With HSE06 on r2SCAN+rVV10 geometries, we obtain for Mg-Ti co-doped wurtzite AlN with 8.33% Mg and 8.33% Ti on the cation sites ((0001) film at -1% biaxial strain, one quasi-random Al40Mg4Ti4N48 cell, lowest unconstrained path found for polarization reversal in 48 formula units) a calculated band gap (at the transition state) of 3.17 eV.
Calculations on a hydrogen interstitial (H$_{i}$) in cubic zinc monosulfide (net spin 1 μB at charge 0 and 0 μB at charge -1) with HISS (remark: one charge is never the lowest (negative U)) yield a configuration-coordinate difference ΔQ between the q = 0 and q = -1 equilibrium geometries of 6.04 amu^½ Å and a maximum atomic displacement between charge states 0 and -1 of 0.47 Å.
Calculations on CH3CH2CH adsorbed on Al-terminated D023-ZrAl3(110) with rev-vdW-DF2 (remark: this method missed its lab check) yield a formation energy relative to CH$_4$(g) and H$_2$(g) of 1.64 eV.
Calculations on a C atom (bonded to H, O and C, and to O of the surface) of intact adsorbed butanal on hydroxylated anatase TiO$_2$(001) slab with 4.7 terminally bound OH per nm² of surface (coverage 0.78 per nm²) with PBEsol ΔSCF on r2SCAN+rVV10 geometries (remark: the real surface's full reconstruction is left out; at best metastable, as a reacted form is lower; a bond of the surface opens) yield a C 1s binding energy (referenced to the vacuum level of the adsorbate-free surface, calibrated to one measured line) of 293.57 eV.
With TASK on r2SCAN+rVV10 geometries, we obtain for a shorted capacitor of polar (Pca21) Hf0.5Zr0.5O2 (001) between TiC(110) electrodes (8 cation planes thick, ordered alloy, rock-salt TiC strained to fit the film, single domain, polarization counted from cubic fluorite) (remark: the same calculation in r2SCAN+rVV10 missed its lab check; an electrode reconstructed; an interface reacted; includes any change in the interface's bonding) a change in electron Schottky barrier height on polarization reversal (P away from minus toward the electrode) of 0.69 eV.
Calculations on a C atom (bonded to 3 H and N; C-N 1.49 Å) of intact adsorbed HNMe2 on AlN(0001) with 3/4 ML of F (1 ML = one per top-layer Al atom) (coverage 1.00 per nm²) with PBEsol ΔSCF on r2SCAN+rVV10 geometries (remark: not checked against measurements; the slab has an unscreened polarization field; a bond of the surface opens) yield a core-level C 1s binding-energy shift relative to C bonded to 3 H and N in gaseous HNMe2 of 0.24 eV.
Calculations on Al(C2H5)2Cl adsorbed on Al/Ru-terminated RuAl(110) with optB88-vdW//rev-vdW-DF2 (remark: the same calculation in rev-vdW-DF2 missed its lab check on binding energies; some starts fell apart, so it may be short-lived) yield a harmonic Gibbs free energy of adsorption at 10 Pa and 200 °C of -0.85 eV, a harmonic Gibbs free energy of adsorption at 10 Pa and 300 °C of -0.55 eV and a harmonic Gibbs free energy of adsorption at 10 Pa and 400 °C of -0.25 eV.
With HSE06, we obtain for the vacancy–silicon complex (v$_{As}$–Si$_{As}$) in gallium monoarsenide (charge +1, spin 1/2, about Cs symmetry, nucleus: As with 4 Ga at 2.45 to 2.48 Å, 2.46 Å from the atom with the most spin, mean of 2 alike) (remark: this charge is never the stable one; the isotropic part lacks core polarization; in a test radical the isotropic part was over 25% off the all-electron value) a ⁷⁵As hyperfine principal component A$_1$ (ordered by increasing magnitude) of 14.2 MHz, a ⁷⁵As hyperfine principal component A$_2$ (ordered by magnitude) of 17.6 MHz and a principal HFCC A(⁷⁵As), greatest in magnitude of 54.9 MHz.